First-principles data

Compound	Symmetry	Case	Method	Remark	Result
monoclinic SnSi7GeC	Cm, no. 8	-	MACE-MPA-0 (machine-learned potential)	-	longitudinal speed of sound in a polycrystal 5.862 km/s; transverse speed of sound in a polycrystal 3.191 km/s; elastic Debye temperature 392.3 K
inverse Heusler Fe2CoSi	F-43m	(110) surface, 3.9 Å film	optB88-vdW	doubtful: it includes the strain energy of another functional's geometry	surface energy 2.46 J/m²
tetragonal VTaO4	I41md, no. 109	neutral vacant tantalum site, 36-atom host supercell	r²SCAN	-	net spin moment of the cell 7 μB; largest spin moment on one atom 1.595 μB
hexagonal NbMoSi	P-62m, no. 189	-	r²SCAN	-	lattice constant a 6.919 Å; lattice constant c 3.336 Å; density 7.814 g/cm³; mean distance to the nearest neighbour 2.561 Å; shortest distance between two atoms 2.446 Å